At the r2SCAN+rVV10 level, a Zr atom (in C6H17N2OZr; bonded to 2 N and O, and to 2 O of the surface) of the adsorbed product of the step O-Zr(NEtMe)3* + H2O → O-Zr(NEtMe)2(OH)* + HNEtMe (earlier: Zr(NEtMe)4 binds at O-H and loses NEtMe as HNEtMe) on (101)-oriented α-cristobalite SiO2 with a single-silanol surface concentration of 4.9 × 10¹⁴ cm⁻² (adsorbed at a surface density of 0.61 × 10¹⁴ per cm²) (remark: the product may have lower forms) shows a d_min(Zr–N) of 2.03 angstrom, a maximum Zr–N bond length of 2.05 angstrom, a Zr–O bond length of 2.03 angstrom, a distance from Zr to the nearest surface O atom of 2.00 angstrom, a length of the longest bond from zirconium to surface oxygen of 2.58 angstrom and a height along the surface normal, measured from the adsorbate-free slab's topmost heavy atom of 1.4 angstrom.
According to r2SCAN+rVV10, a Zr atom (in C6H18N3O3Zr; bonded to 3 N, and to 2 O of the surface) of the adsorbed product of the step O-Zr(NMe2)3* + O3 → O-Zr(NMe2)2(NMeCH2-OOOH)* (earlier: Zr(NMe2)4 binds at O-H and loses NMe2 as HNMe2) on hydroxylated m-ZrO2(-111) at a bridging OH coverage of 4.5 nm⁻² (adsorbed at a surface density of 0.75 × 10¹⁴ per cm²) (remark: the product may have lower forms) has a d_min(Zr–N) of 2.09 angstrom, a maximum Zr–N bond length of 2.23 angstrom, a distance from Zr to the nearest surface O atom of 1.91 angstrom, a length of the longest bond from zirconium to surface oxygen of 2.20 angstrom and a height along the surface normal, measured from the adsorbate-free slab's topmost heavy atom of 1.2 angstrom.